CoIrZr (Imma, no. 74)
functional: DFT-r2SCAN
mean atomic volume: 15.5 A^3/atom